First-principles data

r²SCAN predicts that a (10-10)-oriented surface of hexagonal ZrN (P6₃/mmc, no. 194) (11.0 Å film) (remark: doubtful: it includes the strain energy of another functional's geometry) has a surface formation energy of 1.7 J/m².
HSEsol predicts that Ti substituting for B in w-BN (P63mc) (1 in 24) (remark: doubtful) has a M_tot per cell of 1 μB.
PBEsol predicts that the (111) surface of Mg3P2 (Pn-3m) (3.5 Å film) has a conduction band minimum below the vacuum level of 3.0 eV.
r²SCAN gives Hg substituting for In (Hg_In) in hexagonal In₂MnFeO₆ (P-6m2, no. 187) (1 in 6) (remark: not the ground state; doubtful: it includes the strain energy of another functional's geometry) a substitution energy E_sub of 4.0 eV.